{"compound": "ordered ScPd₄ZnIn₀.₅Ga₁.₅", "space_group": "Immm", "method": "optB88-vdW", "mean density of states in a window of roughly ±0.4 eV centred on EF [states/eV per atom]": 0.375}
{"compound": "CaY₂Te₃(11-20) slab", "space_group": "P-3m1", "system": "10.9 Å film", "method": "optB88-vdW", "work function [eV]": 3.2}
{"compound": "SrAg₂SeTe", "space_group": "P3m1", "method": "r2SCAN", "calculated widest band gap in the vicinity of the Fermi level [eV]": 0.789, "calculated E_gap (HOMO-LUMO) [eV]": 0.789}
{"compound": "ordered W₀.₅Mo₀.₅S₁.₂₅Te₀.₇₅", "space_group": "P3m1", "system": "neutral vacancy on the Te sublattice (V_Te) (site 1 of 3), 48-atom cell, from the pure elements", "method": "HSE06", "remark": "doubtful: it includes the strain energy of another functional's geometry", "formation energy E_f [eV]": 1.9}
{"compound": "Sr₂TiO₃F₂", "space_group": "P4/nmm", "method": "r2SCAN", "orientationally averaged effective hole mass (harmonic average) [m0]": 1.473}
{"compound": "ordered Ti₂GaSn₂.₅Ge₀.₅", "space_group": "Cm", "method": "MACE-MPA-0 (machine-learned potential)", "transverse elastic wave velocity in the polycrystal [km s⁻¹]": 2.844, "Debye temperature derived from elastic moduli [K]": 352.9}
{"compound": "zinc-blende AlN", "system": "Au substitutional on Al (Au_Al), 1 in 16", "method": "LDA", "remark": "doubtful: it includes the strain energy of another functional's geometry", "substitution energy [eV]": 8.0}
{"compound": "NiPdTi₂", "space_group": "Pm", "method": "r2SCAN", "mean density of states in a window of roughly ±0.4 eV centred on EF [states/eV per atom]": 0.995}
{"compound": "SrGaP(001) slab", "space_group": "Pnma", "system": "8.7 Å film", "method": "PBEsol", "work function [eV]": 3.7}
{"compound": "CsAuTe", "system": "(001) surface slab, about 14 Å thick", "method": "HSE06", "calculated lowest direct band-gap energy E_dir [eV]": 1.881}
{"compound": "Ba2Ag4Zn3Ga", "space_group": "C222", "system": "Pt substituting for Ag (site 1 of 3), 1 in 12", "method": "LDA", "remark": "doubtful: it includes the strain energy of another functional's geometry", "substitution energy [eV]": -1.1}
{"compound": "SnSbAs₂", "space_group": "R3m", "method": "LDA", "mean density of states in a window of roughly ±0.4 eV centred on EF [states/eV per atom]": 0.386}